DFT results

When a neutral interstitial H atom (Hᵢ) in Al12 Nb2 Ti1 W1 [Cmm2] (supercell of 48 atoms) is calculated with DFT-r2SCAN, the D(E) averaged from about 0.4 eV below to about 0.4 eV above EF is 0.191 states/eV per atom.
We ran r2SCAN+rVV10 on a Pt substitutional on Nb (Pt_Nb) (site 2 of 2) in Ir1 Nb1 [Pmma] (site fraction 1/12) and found that its D(E) averaged from about 0.4 eV below to about 0.4 eV above EF is 0.697 states/eV per atom.
When UFe6Ge6 [P6/mmm] is calculated with DFT-r2SCAN, the D(E) averaged from about 0.4 eV below to about 0.4 eV above EF is 0.726 states/eV per atom, the spin polarization near EF is 2.58 % and the max. atomic spin moment ms is 2.552 Bohr magnetons.
We ran DFT (LDA) on Al4 Ir1 Pd3 [R3] and found that its D(E) averaged from about 0.4 eV below to about 0.4 eV above EF is 0.386 states/eV per atom.
We ran DFT (LDA) on Ti3Sn [Pm-3m] and found that its D(E) averaged from about 0.4 eV below to about 0.4 eV above EF is 1.549 states/eV per atom.
We ran DFT-r2SCAN on a neutral Ni vacancy in CoNiGe4 [Fmmm] (24-atom cell) and found that its D(E) averaged from about 0.4 eV below to about 0.4 eV above EF is 0.384 states/eV per atom.
When a neutral vacant Ta site (Va_Ta) (9-fold site) in Cu2 Ta3 [I4/mmm] (supercell of 25 atoms) is calculated with optB86b-vdW, the D(E) averaged from about 0.4 eV below to about 0.4 eV above EF is 0.681 states/eV per atom.
We ran HISS on a neutral Ni vacancy in NbNi2 [I4/mmm] (27-atom cell) and found that its D(E) averaged from about 0.4 eV below to about 0.4 eV above EF is 0.352 states/eV per atom.
We ran GAM on Nb1 Sb4 V1 [Cm] and found that its D(E) averaged from about 0.4 eV below to about 0.4 eV above EF is 0.429 states/eV per atom.
We ran DFT-r2SCAN on Si substituting for Ge (site 4 of 4) in Sn5Ge7 [P2] (1 in 14) and found that its D(E) averaged from about 0.4 eV below to about 0.4 eV above EF is 0.056 states/eV per atom.
When a Ba substitutional on La (Ba_La) in As2 Au3 La1 [P-1] (site fraction 1/4) is calculated with DFT-r2SCAN, the D(E) averaged from about 0.4 eV below to about 0.4 eV above EF is 0.226 states/eV per atom.
We ran DFT-r2SCAN on Co2 Mn3 Ni5 Pt2 [Pm] and found that its D(E) averaged from about 0.4 eV below to about 0.4 eV above EF is 0.613 states/eV per atom, its spin polarization near EF is -39.62 % and its max. atomic spin moment ms is 3.784 Bohr magnetons.